Calculated properties

Compound; Symmetry; System; Method; Remark; Result
Pt2SnBi2; #11; -; r²SCAN+rVV10; -; heat of formation -0.34 eV per atom
YPuBr6; #5; -; r²SCAN+rVV10; -; size of the spin moment per plutonium atom with spin-orbit interaction included 4.63 μB
VMoRu; #129; -; r2SCAN; -; calculated bandgap energy 0.00 eV
Ti2NiPdCu2In2; #115; -; r2SCAN; -; "plasma frequency ωp 3.11 eV; Fermi velocity vF (rms) 3.50 ×10⁵ m/s; ρ·λ 18.6 ×10⁻¹⁶ Ω m²; minimum plasma frequency 3.03 eV; highest plasma frequency ωp in any direction 3.14 eV; product of bulk resistivity and mean free path (ρ0λ) along the optimal axis 18.1 ×10⁻¹⁶ Ω m²"
Y4AgZn3; #166; -; r2SCAN; -; V/N 22.9 Å^3/atom
Ba4Tc3O10; I4/mmm; -; r2SCAN; -; electron effective mass 0.41 m_0
Y6C3Te2; #12; -; r2SCAN; -; "elastic stiffness constant C11 151 GPa; elastic stiffness constant C12 46.9 GPa; elastic stiffness constant C13 40.7 GPa; elastic stiffness constant C22 152 GPa; elastic stiffness constant C23 41.3 GPa; elastic stiffness constant C33 133 GPa"
KYCdSe3; #63; -; r²SCAN+rVV10; -; "me* along a 0.29 m_0; electron effective mass along [001] 0.38 m_0; electron effective mass along b 0.42 m_0"
Pr2NCl3; #72; -; HSE06; 4f levels left out; calculated direct band gap 4.44 eV
RbNa2UBr6; #146; -; r²SCAN+U; -; "shortest Na–Br bond length 2.92 angstrom; shortest U–Br bond length 2.93 angstrom; shortest Rb–Br bond length 3.34 angstrom"
C5H3AgBrNO3S; #15; -; r²SCAN+rVV10; -; "number of electrons in occupied 4d states per Ag atom 9.9; normalized first moment of the occupied Ag 4d projected density of states about the VBM -1.80 eV; number of electrons in occupied 2p states per C atom 2.6; normalized first moment of the occupied C 2p projected density of states about the VBM -5.70 eV; number of electrons in occupied 2p states per O atom 4.8; normalized first moment of the occupied O 2p projected density of states about the VBM -3.92 eV"
FrZnBP2O8; #2; -; r2SCAN; -; "Vzz at the Fr nucleus 8.29 ×10²¹ V/m²; asymmetry parameter η of the Fr EFG tensor 0.52; Vzz at the Zn nucleus -1.87 ×10²¹ V/m²; asymmetry parameter η of the Zn EFG tensor 0.41; magnitude of the Zn quadrupole coupling constant 5.50 MHz; highest Zn NQR frequency 1.60 MHz"
Sc4Rh7Sb6; #229; 121Sb Mössbauer spectrum; r2SCAN; -; "δIS (Sb, rel. to InSb) 1.80 mm/s; Mössbauer quadrupole coupling of antimony -2.61 mm/s; Vzz at the Sb nucleus 5.96 ×10²¹ V/m²; asymmetry parameter η of the Sb EFG tensor 0.00"
CsSrBr3; #62; -; r²SCAN+rVV10; -; heat of formation -2.28 eV per atom
C10H12Br7Mo3S8; P-1; -; r²SCAN+rVV10; -; heat of formation -0.16 eV per atom
NpPtGa5; #123; 237Np Mössbauer spectrum; r2SCAN; -; δIS (Np, rel. to NpAl2) 13 mm/s
C13H10NO2P; #5; -; r²SCAN+rVV10; -; heat of formation -0.19 eV per atom
CaMg2Si2; #139; -; r2SCAN; -; "average Bader volume of Ca 15.4 Å3; average Bader volume of Mg 6.9 Å3; average Bader volume of Si 38.8 Å3"
CsCdHfF7; #63; -; r²SCAN + spin-orbit coupling; -; "valence-band spin splitting 0.00 meV; valence-band spin-splitting coefficient α 0.00 eV Å; magnitude of the conduction-band spin splitting 0.00 meV; conduction-band spin-splitting coefficient α 0.00 eV Å"
Nb5Rh4Zn; P4/mmm; -; r2SCAN; -; "interband part of Im ε(ω) at a photon energy of 0.5 eV 110; interband part of Im ε(ω) at a photon energy of 0.75 eV 52; interband part of Im ε(ω) at a photon energy of 1 eV 28; interband part of Im ε(ω) at a photon energy of 1.25 eV 23; interband part of Im ε(ω) at a photon energy of 1.5 eV 25; interband part of Im ε(ω) at a photon energy of 2 eV 32"
Tl2PbMnCl6; #2; -; r²SCAN+U+rVV10 shifted to the HSE06 gap; -; "refractive index at 589 nm for light polarized at 31° to a 2.05; principal refractive index at 589 nm (9° from b) 2.06; n at 589 nm along the indicatrix axis 57° from the crystallographic c axis 2.10"
Ra2Al2O5; #46; -; r2SCAN; -; calculated Eg^dir (with SOC) 3.07 eV
In8GaBi2; Immm; -; r2SCAN; -; N(EF) 0.42 per eV per atom
Ti3Nb2B6; #65; -; r2SCAN; -; "shortest B–B distance 1.75 angstrom; shortest Nb–B bond length 2.37 angstrom; shortest Ti–B bond length 2.37 angstrom"
Ca4Rh3; C2/c; -; r2SCAN; -; ρλ along the worst axis 42.3 ×10⁻¹⁶ Ω m²
C12H12ErNaO12; C2221; -; r²SCAN+rVV10; -; "Vzz at the Na nucleus -0.64 ×10²¹ V/m²; asymmetry parameter η of the Na EFG tensor 0.24; magnitude of the Na quadrupole coupling constant 1.62 MHz; highest Na NQR frequency 0.817 MHz"
Ba2As3O6Br; #11; -; r²SCAN shifted to the HSE06 gap; -; "n at 589 nm along the indicatrix axis 47° from the crystallographic c axis 1.85; refractive index at 589 nm for light polarized at 30° to a 1.90; refractive index along the b axis at 589 nm 1.91"
K2Se2O5; #1; -; r2SCAN; -; energy offset between the first and second valence bands 0.32 eV
Ta5AuS; #216; -; r2SCAN; -; "average Bader volume of Ta 16.5 Å3; average Bader volume of Au 22.8 Å3; average Bader volume of S 18.4 Å3"
Co3NiSi4; #146; -; r2SCAN; -; "bare conduction-electron plasma energy Ep 3.19 eV; smallest principal Drude plasma energy ħω_p 2.51 eV; energy of the lowest plasmon mode 22.08 eV; opaque-surface solar absorptance α_sol 55 %; visible light transmittance of a 10 nm film 25 %; width of the photon-energy range with hyperbolic dispersion 0.01 eV"
Ca3ZnGa; #63; -; r2SCAN; -; heat of formation -0.32 eV per atom
HfAgB; #63; -; r2SCAN; -; "Vzz at the Hf nucleus -7.55 ×10²¹ V/m²; asymmetry parameter η of the Hf EFG tensor 0.68; magnitude of the Hf quadrupole coupling constant 615 MHz; highest Hf NQR frequency 125 MHz; Vzz at the Ag nucleus 1.27 ×10²¹ V/m²; asymmetry parameter η of the Ag EFG tensor 0.12"